formula, space group, functional, mean atomic volume [Å3/atom]
Ba2BiTaO6, Pmm2, MACE-MPA-0 (machine-learned potential), 18
VTaP2, #5, GGA-PBEsol, 14